- PbGe2SeTe2 in P3m1: HSE06 hybrid DFT (remark: doubtful: it includes the strain energy of another functional's geometry) formation enthalpy -0.21 eV/atom
- ordered Ba$_{0.75}$Ca$_{0.25}$Se in P4/mmm: r²SCAN+D3(BJ)-ATM static dielectric constant 20.0
- TiCl$_2$ in R3m: LC-ωPBE calculated energy band gap 5.06 eV
- AlInS$_3$ in R3m, biaxially strained by +1.5% in the (0001) plane: rev-vdW-DF2 V/N 22.5 Å^3/atom
- MgAs$_2$ in I4$_1$22, pressure: 3 GPa: HSE06 hybrid DFT calculated energy band gap 1.56 eV
- ordered Cd$_{0.5}$Zn$_{0.5}$S in R3m, uniaxial strain ∥ [0001]: -1.6%: r2SCAN meta-GGA ⟨ε$_⊥$⟩ 0.507 %
- In3GaAs3Sb in Pm, +0.75% uniaxial strain along [001]: PET-OMat-S (machine-learned potential) wavenumber of the lowest-lying optical phonon at the Brillouin zone centre (negative if imaginary) 32.83 cm^-1
- BiCu$_2$LaO$_2$S$_2$ in P4mm: r2SCAN meta-GGA V/N 16.5 Å^3/atom
- Zn$_4$BeS$_2$Se$_3$ in R3m: r2SCAN meta-GGA hole effective mass (harmonic mean over directions) 0.390 m_0
- Ga$_4$SbAsBi$_2$ in I$\bar{4}$: r2SCAN meta-GGA V/N 28.7 Å^3/atom
- NiCoFe$_4$ in P2/m: HSE06 hybrid DFT V/N 12.1 Å^3/atom
- GaAuO$_2$ in R$\bar{3}$m, pressure: 5 GPa: GGA-PBEsol V/N 11.6 Å^3/atom